Formula  Symmetry  Functional  Nearest neighbours (Sc–Se) [Å]  Nearest neighbours (Y–Se) [Å]  Nearest neighbours (K–Se) [Å]
K₄Y₃ScSe₈  R3̄m  r2SCAN+rVV10  2.77  2.86  3.24